DFT results

- CsLiPb2Br6 (R3): r2SCAN+rVV10 energy above the hull (EAH) 85 meV per atom, cohesive energy 3.09 eV per atom, density 4.86 g/cm3, formation energy E_f calculated with spin–orbit coupling (SOC) -1.282 eV per atom
- Ca2Ni3Ge2 (C2/m): r2SCAN Bader volume averaged over Ca sites 14.2 Å³, Bader volume averaged over Ni sites 17.5 Å³, Bader volume averaged over Ge sites 21.2 Å³
- cubic CoSbTe (P2₁3): r2SCAN shifted to the HSE06 gap static index of refraction (electronic only) 4.82, electronic dielectric constant 23.2, real part of the complex refractive index at 589 nm 5.83, direct absorption edge (α = 1 μm⁻¹) 0.92 eV, calculated E_onset − E_g 0.07 eV, direct absorption edge (α = 10 μm⁻¹) 1.49 eV
- rhombohedral KNa₂ScBr₆ (R3): r2SCAN+rVV10 electron effective mass m* 23.00 m₀
- hexagonal Sc₂Al (P6₃/mmc): r2SCAN (remark: metallic, and in good metals electrons carry most of the heat) bulk modulus divided by modulus of rigidity 1.43, v_l 6.84 km s⁻¹, transverse sound velocity 4.12 km s⁻¹, mean sound velocity v_m 4.55 km s⁻¹, T_Debye 489 K, minimum lattice thermal conductivity κ_min 1.1 W/(m·K)
- monoclinic Sc₈RuIr₂ (C2/m): r2SCAN number of 3d electrons per scandium atom in filled states 1.9, E_F-referenced center of mass of the occupied Sc 3d partial DOS -1.69 eV, number of 4d electrons per ruthenium atom in filled states 7.6, E_F-referenced center of mass of the occupied Ru 4d partial DOS -2.15 eV, number of 5d electrons per iridium atom in filled states 8.1, E_F-referenced center of mass of the occupied Ir 5d partial DOS -2.88 eV
- tetragonal Mg₄Sb₂N (I4/mmm): r2SCAN R(450 nm) 33 %, R(550 nm) 23 %, R(633 nm) 19 %, R(650 nm) 18 %
- monoclinic CaNi₂B₂ (C2/c): r2SCAN L* value 76, colour parameter a* 0.00, CIE 1976 b* coordinate 0.00, C* 0.00
- CaCuPdF6 (P42nm): r2SCAN minimum Cu–F interatomic distance 1.92 angstrom, minimum Pd–F interatomic distance 2.13 angstrom, minimum Ca–F interatomic distance 2.20 angstrom
- orthorhombic Ca₂IrPtGe₄ (Amm2): r2SCAN number of 5d electrons per iridium atom in filled states 8.2, E_F-referenced center of mass of the occupied Ir 5d partial DOS -3.07 eV, number of 5d electrons per platinum atom in filled states 9.0, E_F-referenced center of mass of the occupied Pt 5d partial DOS -4.09 eV, number of 4s electrons per germanium atom in filled states 1.6, E_F-referenced center of mass of the occupied Ge 4s partial DOS -8.68 eV
- CuP4Se3Cl (P21/c): r2SCAN+rVV10 shifted to the HSE06 gap calculated E_onset − E_g 0.07 eV, direct absorption edge (α = 10 μm⁻¹) 3.07 eV, direct optical absorption coefficient α at λ = 589 nm 0.00 per μm, photovoltaic efficiency limit of a 0.5 μm film from direct optical transitions 11.1 %
- orthorhombic RbKTeO₄ (Ama2): r2SCAN with spin–orbit coupling spin splitting ΔE_VB 0.00 meV, conduction band spin-splitting energy 0.00 meV
- tetragonal CaYPd₅Ge₂ (P4/mmm): r2SCAN Bader volume averaged over Ca sites 11.8 Å³, Bader volume averaged over Y sites 15.6 Å³, Bader volume averaged over Pd sites 19.8 Å³, Bader volume averaged over Ge sites 16.9 Å³
- MgVCo2 (P4/mmm): r2SCAN ratio of absorption cross-section to particle volume for a small sphere suspended in water at wavelengths of 400 to 700 nm 9.0 μm²/μm³, ratio of absorption cross-section to particle volume for a small sphere suspended in water at wavelengths of 700 to 1350 nm 3.2 μm²/μm³
- Sr3In3Al2 (Cmcm): r2SCAN (remark: metallic, and in good metals electrons carry most of the heat) bulk modulus divided by modulus of rigidity 1.40, v_l 4.07 km s⁻¹, transverse sound velocity 2.46 km s⁻¹, mean sound velocity v_m 2.72 km s⁻¹, T_Debye 262 K, minimum lattice thermal conductivity κ_min 0.52 W/(m·K)
- Ca3In2O6 (Pmc21): r2SCAN shifted to the HSE06 gap direct absorption edge (α = 1 μm⁻¹) 4.10 eV, calculated E_onset − E_g 0.30 eV, direct absorption edge (α = 10 μm⁻¹) 5.18 eV, direct optical absorption coefficient α at λ = 589 nm 0.00 per μm, photovoltaic efficiency limit of a 0.5 μm film from direct optical transitions 0.0 %